Ge3SeSTe in C2/c, no. 15 by HSE06 → computed energy band gap 0.19 eV
Ag2O3 in Fdd2, no. 43 by evGW@r²SCAN → computed energy band gap 1.56 eV
Ga2Al2Se3S in P3m1, at 2 GPa by HSE06@PBE → computed energy band gap 1.52 eV
Y2HgAl in P4/mmm, no. 123 by HSE06 → computed energy band gap 0.00 eV
Ge3S2Te4 in P3m1 by vdW-DF-cx → computed energy band gap 0.00 eV
Fe3Ir5 in P2/m by HSE06 → computed energy band gap 0.00 eV
Li4OBr2 in I4/mmm, no. 139, +2% biaxial strain in the (110) plane, other dimensions held by revTPSS → computed energy band gap 4.76 eV
Al3GaS4F4 in P3m1, no. 156 by GAM → computed energy band gap 3.96 eV
Cu4ZnHgSn2Se6Te2 in Cm, -3% uniaxial strain along [010] by HSE03 → computed energy band gap 0.19 eV
V3B4 in Immm, no. 71, +1.5% uniaxial strain along [001] by optB88-vdW → computed energy band gap 0.00 eV
ZnSnSe in P3m1, no. 156 by PBEsol → computed energy band gap 0.00 eV
Al3BAs4 in Cm, no. 8, on the lattice of Ga3BAs4 by HSE06 → computed energy band gap 1.54 eV